Calculated properties

transition-state theory on rev-vdW-DF2//r²SCAN+rVV10 gives the reaction Hf(OtBu)4 → C16H35HfO4* + H* (by C-H scission; Hf(OtBu)4 = tetrakis(tert-butoxo)hafnium) at a full inhibitor layer of butylphosphonic acid (bound by BuPO3H2 → PC4H10O3* + ½ H2; 5.4 per nm²) on clean Cu(111) (1.48 nm² cell, gas at 10 Pa) (remark: not checked against measurements; a surface atom is drawn up, over an unknown barrier; from a constrained structure, not a true saddle; the final products' energy is unknown; with estimated vibrations) a log10 of the net rate per site in s⁻¹ at 150 °C, ignoring competing reactions of -36.9, a log10 of the net rate per site in s⁻¹ at 250 °C, ignoring competing reactions of -30.9 and a log10 of the net rate per site in s⁻¹ at 350 °C, ignoring competing reactions of -26.8.

transition-state theory on rev-vdW-DF2//r²SCAN+rVV10 predicts that the reaction [C4H9O3P]H* + Ru(EtCp)2 → [C4H9O3P]Ru(EtCp)* + EtCpH (Ru(EtCp)2 = bis(ethylcyclopentadienyl)ruthenium) at a full inhibitor layer of butylphosphonic acid (bound by BuPO3H2 → PC4H10O3* + ½ H2; 5.9 per nm²), less one molecule per cell, on bare Mo(110) (1.54 nm² cell, gas at 10 Pa) (remark: not checked against measurements; from a constrained structure, not a true saddle; the final products' energy is unknown; the reference layer relaxed to a lower form; with estimated vibrations) has a log10 of the net rate per site in s⁻¹ at 150 °C, ignoring competing reactions of -74.2, a log10 of the net rate per site in s⁻¹ at 250 °C, ignoring competing reactions of -60.3 and a log10 of the net rate per site in s⁻¹ at 350 °C, ignoring competing reactions of -50.8.

transition-state theory on rev-vdW-DF2//r²SCAN+rVV10 gives the reaction O-[C5H13O2Si]* + Ru(EtCp)2 → O-Ru(EtCp)* + [C5H13O2Si]EtCp (Ru(EtCp)2 = bis(ethylcyclopentadienyl)ruthenium) at a full inhibitor layer of trimethoxy(propyl)silane (bound by Si(nPr)(OMe)3 + H* → SiC5H13O2* + CH4O; 1.8 per nm²) on TiN(111) with θ(O) = 1 at the next N sites and θ(H) = 1/3 on top of the O (1.62 nm² cell, gas at 10 Pa) (remark: not checked against measurements; a surface atom is drawn up, over an unknown barrier; from a constrained structure, not a true saddle; other bonds change too; the final products' energy is unknown; with estimated vibrations) a log10 of the net rate per site in s⁻¹ at 150 °C, ignoring competing reactions of -66.8, a log10 of the net rate per site in s⁻¹ at 250 °C, ignoring competing reactions of -54.2 and a log10 of the net rate per site in s⁻¹ at 350 °C, ignoring competing reactions of -45.6.

transition-state theory on r²SCAN+rVV10 gives the reaction O-H* + HfCl4 → O-HfCl3* + HCl on a-Si2N2O (NH2: 1.7 nm⁻², OH: 3.4 nm⁻², NH: 3.4 nm⁻²) (1.18 nm² cell, gas at 10 Pa) (remark: this method missed its lab check on sticking probabilities; includes a surface proton's move; its edge-sharing tetrahedra may be unusually reactive; one patch of a glass that a learned potential made; the adsorbed by-product has given its proton to another atom; the saddle may be that of another motion; the slab has a lower form) a log10 of the net rate per site in s⁻¹ at 150 °C, ignoring competing reactions of -0.3, a log10 of the net rate per site in s⁻¹ at 250 °C, ignoring competing reactions of 2.7, a log10 of the net rate per site in s⁻¹ at 350 °C, ignoring competing reactions of 3.9 and a log10 of the net rate per site in s⁻¹ at 450 °C, ignoring competing reactions of 3.8.

transition-state theory on HSE06-D3(BJ)//r²SCAN+rVV10 gives the reaction C3H9Si* + H2O → C3H10OSi + H* at a full inhibitor layer of (dimethylamino)trimethylsilane (bound by SiMe3(NMe2) + H* → SiC3H9* + C2H7N; 2.7 per nm²) on amorphous Al2O3 with 7.2 OH/nm² (1.11 nm² cell, gas at 10 Pa) (remark: r2SCAN+rVV10 missed its lab check on layers' densities and losses; a higher saddle may lie on the way; a lower path may exist; one patch of a glass that a learned potential made; the slab has a lower form; with estimated vibrations) a log10 of the net rate per site in s⁻¹ at 150 °C, ignoring competing reactions of -12.2, a log10 of the net rate per site in s⁻¹ at 250 °C, ignoring competing reactions of -9.8, a log10 of the net rate per site in s⁻¹ at 350 °C, ignoring competing reactions of -8.1 and a log10 of the net rate per site in s⁻¹ at 450 °C, ignoring competing reactions of -6.9.

transition-state theory on r²SCAN+rVV10 predicts that the reaction [C5H7O2]* + Ru(tmm)(CO)3 → [C5H7O2]Ru(tmm)(CO)2* + CO (Ru(tmm)(CO)3 = tricarbonyl(trimethylenemethane)ruthenium) at a full inhibitor layer of acetylacetone (enol) (bound by Hacac + OH* → C5H7O2* + H2O; 3.3 per nm²) on amorphous HfO2 with 6.7 OH/nm² (1.19 nm² cell, gas at 10 Pa) (remark: not checked against measurements; one patch of a glass that a learned potential made; with estimated vibrations) has a log10 of the net rate per site in s⁻¹ at 150 °C, ignoring competing reactions of -22.8, a log10 of the net rate per site in s⁻¹ at 250 °C, ignoring competing reactions of -18.6 and a log10 of the net rate per site in s⁻¹ at 350 °C, ignoring competing reactions of -15.6.

transition-state theory on HSE06-D3(BJ)//r²SCAN+rVV10 gives the reaction NH2* + Hacac → acac* + NH3 (Hacac = acetylacetone (enol)) on a-Si3N4 slab terminated by NH2 (4.3 nm⁻²) and NH (4.3 nm⁻²) (1.16 nm² cell, gas at 10 Pa) (remark: r2SCAN+rVV10 missed its lab check on sticking probabilities; a higher saddle may lie on the way; an upper limit; its edge-sharing tetrahedra may be unusually reactive; one patch of a glass that a learned potential made; the slab has a lower form) a log10 of the net rate per site in s⁻¹ at 150 °C, ignoring competing reactions of -4.3, a log10 of the net rate per site in s⁻¹ at 250 °C, ignoring competing reactions of -3.8, a log10 of the net rate per site in s⁻¹ at 350 °C, ignoring competing reactions of -3.4 and a log10 of the net rate per site in s⁻¹ at 450 °C, ignoring competing reactions of -3.2.

transition-state theory on rev-vdW-DF2//r²SCAN+rVV10 predicts that the reaction [CHO2]* + Hf(NMe2)4 → NMe2* + [CHO2]Hf(NMe2)3* (Hf(NMe2)4 = tetrakis(dimethylamido)hafnium) at a full inhibitor layer of HCOOH (bound by HCOOH → CHO2* + ½ H2; 7.6 per nm²) on bare Ru(0001) (1.57 nm² cell, gas at 10 Pa) (remark: not checked against measurements; an inhibitor lifts off the surface, over an unknown barrier; includes a rearrangement of the surface; with estimated vibrations) has a log10 of the net rate per site in s⁻¹ at 150 °C, ignoring competing reactions of -24.0, a log10 of the net rate per site in s⁻¹ at 250 °C, ignoring competing reactions of -20.7 and a log10 of the net rate per site in s⁻¹ at 350 °C, ignoring competing reactions of -18.4.

transition-state theory on optB88-vdW//r²SCAN+rVV10 gives the reaction O-H* + Mo(NtBu)2(NMe2)2 → O-Mo(NtBu)2(NMe2)* + HNMe2 (Mo(NtBu)2(NMe2)2 = bis(tert-butylimido)bis(dimethylamido)molybdenum) on amorphous TiO2 with 4.1 OH per nm² (1.46 nm² cell, gas at 10 Pa) (remark: r2SCAN+rVV10 missed its lab check on sticking probabilities; a lower path may exist; one patch of a glass that a learned potential made; with estimated vibrations) a log10 of the net rate per site in s⁻¹ at 150 °C, ignoring competing reactions of 4.2, a log10 of the net rate per site in s⁻¹ at 250 °C, ignoring competing reactions of 4.1, a log10 of the net rate per site in s⁻¹ at 350 °C, ignoring competing reactions of 4.0 and a log10 of the net rate per site in s⁻¹ at 450 °C, ignoring competing reactions of 3.6.

transition-state theory on ωB97M-V//r²SCAN+rVV10 gives the reaction Mo(NtBu)2(NMe2)* + H2 → MoH(NtBu)2* + HNMe2 on amorphous SiO2 with 4.1 OH per nm², carrying the product of O-H* + Mo(NtBu)2(NMe2)2 → O-Mo(NtBu)2(NMe2)* + HNMe2 (1.45 nm² cell, gas at 10 Pa) (remark: not checked against measurements; one patch of a glass that a learned potential made; the slab has a lower form) a log10 of the net rate per site in s⁻¹ at 150 °C, ignoring competing reactions of -12.9, a log10 of the net rate per site in s⁻¹ at 250 °C, ignoring competing reactions of -9.9, a log10 of the net rate per site in s⁻¹ at 350 °C, ignoring competing reactions of -7.9 and a log10 of the net rate per site in s⁻¹ at 450 °C, ignoring competing reactions of -6.4.

transition-state theory on rev-vdW-DF2//r²SCAN+rVV10 gives the reaction [C6H6N]* + Ru(EtCp)2 → EtCp* + [C6H6N]Ru(EtCp)* (Ru(EtCp)2 = bis(ethylcyclopentadienyl)ruthenium) at a full inhibitor layer of aniline (bound by aniline + OH* → C6H6N* + H2O; 2.3 per nm²) on hydroxylated m-ZrO2(-111) slab carrying 4.5 bridging OH per nm² (1.33 nm² cell, gas at 10 Pa) (remark: not checked against measurements; from a constrained structure, not a true saddle; the product can fall back, so it assumes a further step that takes 1 s; with estimated vibrations) a log10 of the net rate per site in s⁻¹ at 150 °C, ignoring competing reactions of -27.6, a log10 of the net rate per site in s⁻¹ at 250 °C, ignoring competing reactions of -25.2 and a log10 of the net rate per site in s⁻¹ at 350 °C, ignoring competing reactions of -23.5.

transition-state theory on optB88-vdW//r²SCAN+rVV10 gives the reaction HfCl4 → HfCl3* + Cl* at a full inhibitor layer of acetic acid (bound by AcOH → C2H3O2* + ½ H2; 6.8 per nm²) on clean Co(0001) (1.47 nm² cell, gas at 10 Pa) (remark: not checked against measurements; from a constrained structure, not a true saddle; the inhibitors move aside, over an unknown barrier; the product can fall back, so it assumes a further step that takes 1 s; the top may be a constrained point on the way into the layer; with estimated vibrations) a log10 of the net rate per site in s⁻¹ at 150 °C, ignoring competing reactions of 0.3, a log10 of the net rate per site in s⁻¹ at 250 °C, ignoring competing reactions of -2.2 and a log10 of the net rate per site in s⁻¹ at 350 °C, ignoring competing reactions of -3.8.

transition-state theory on r²SCAN+rVV10 predicts that the reaction HfCl4 → HfCl3* + Cl* at a full inhibitor layer of butylamine (bound by BuNH2 → C4H10N* + ½ H2; 6.1 per nm²) on clean W(110) (1.48 nm² cell, gas at 10 Pa) (remark: not checked against measurements; a higher saddle may lie on the way; from a constrained structure, not a true saddle; the product can fall back, so it assumes a further step that takes 1 s; the top may be a constrained point on the way into the layer; with estimated vibrations) has a log10 of the net rate per site in s⁻¹ at 150 °C, ignoring competing reactions of -34.9, a log10 of the net rate per site in s⁻¹ at 250 °C, ignoring competing reactions of -28.6 and a log10 of the net rate per site in s⁻¹ at 350 °C, ignoring competing reactions of -25.8.

transition-state theory on rev-vdW-DF2//r²SCAN+rVV10 gives the reaction O-H* + Mo(cht)(CO)3 → O-Mo(CO)3(cht·H)* (Mo(cht)(CO)3 = tricarbonyl(cycloheptatriene)molybdenum) on Cu2O(100) with 5.6 bridging OH/nm² (model of native copper oxide) (1.43 nm² cell, gas at 10 Pa) (remark: this method missed its lab check on sticking probabilities; a higher saddle may lie on the way; the product can fall back, so it assumes a further step that takes 1 s; with estimated vibrations) a log10 of the net rate per site in s⁻¹ at 150 °C, ignoring competing reactions of -11.0, a log10 of the net rate per site in s⁻¹ at 250 °C, ignoring competing reactions of -11.8, a log10 of the net rate per site in s⁻¹ at 350 °C, ignoring competing reactions of -12.4 and a log10 of the net rate per site in s⁻¹ at 450 °C, ignoring competing reactions of -12.8.

transition-state theory on ωB97M-V//r²SCAN+rVV10 gives the reaction OH* + BuPO3H2 → O2P(OH)Bu* + H2O (BuPO3H2 = butylphosphonic acid) on Mo native oxide, modeled as a-MoO3 with 4.1 OH/nm² (1.46 nm² cell, gas at 10 Pa) (remark: r2SCAN+rVV10 missed its lab check on sticking probabilities; a higher saddle may lie on the way; no saddle was found; one patch of a glass that a learned potential made; the path is probably at a poor site) a log10 of the net rate per site in s⁻¹ at 150 °C, ignoring competing reactions of 1.0, a log10 of the net rate per site in s⁻¹ at 250 °C, ignoring competing reactions of 3.0, a log10 of the net rate per site in s⁻¹ at 350 °C, ignoring competing reactions of 2.6 and a log10 of the net rate per site in s⁻¹ at 450 °C, ignoring competing reactions of 2.2.

transition-state theory on optB88-vdW//r²SCAN+rVV10 predicts that the reaction MoCl5 → MoCl4* + Cl* at a full inhibitor layer of acetylacetone (enol) (bound by Hacac + OH* → C5H7O2* + H2O; 3.1 per nm²), less one molecule per cell, on amorphous Ta2O5 with 4.7 OH/nm² (1.27 nm² cell, gas at 10 Pa) (remark: not checked against measurements; a product has no bond to the surface, and might desorb; from a constrained structure, not a true saddle; one patch of a glass that a learned potential made; other bonds change too; the product can fall back, so it assumes a further step that takes 1 s; the reference layer relaxed to a lower form; the slab has a lower form; with estimated vibrations) has a log10 of the net rate per site in s⁻¹ at 250 °C, ignoring competing reactions of 3.8, a log10 of the net rate per site in s⁻¹ at 400 °C, ignoring competing reactions of 1.5 and a log10 of the net rate per site in s⁻¹ at 550 °C, ignoring competing reactions of -1.2.

transition-state theory on HSE06-D3(BJ)//r²SCAN+rVV10 predicts that the reaction O-H* + HfCp2Me2 → O-Hf(C5H5)Me2* + CpH (HfCp2Me2 = bis(cyclopentadienyl)dimethylhafnium) on amorphous WO3 with 4.1 OH/nm² (model of the native oxide on W) (1.46 nm² cell, gas at 10 Pa) (remark: r2SCAN+rVV10 missed its lab check on sticking probabilities; a higher saddle may lie on the way; an unconfirmed saddle; one patch of a glass that a learned potential made; with estimated vibrations) has a log10 of the net rate per site in s⁻¹ at 150 °C, ignoring competing reactions of -4.2, a log10 of the net rate per site in s⁻¹ at 250 °C, ignoring competing reactions of -3.8, a log10 of the net rate per site in s⁻¹ at 350 °C, ignoring competing reactions of -3.5 and a log10 of the net rate per site in s⁻¹ at 450 °C, ignoring competing reactions of -3.3.